First-principles data

* wurtzite aluminium antimonide (P6_3mc, hexagonal): DFT (PBE) calculated direct band gap 1.058 eV [measured: AlSb (cubic): smallest direct gap = 2.3 eV (4.2 K, at the Γ point)]
* Cd3ZnTe2Se2 (Cmm2), +1% biaxial strain in the (010) plane, other dimensions held: PBE0@PBE calculated direct band gap 1.878 eV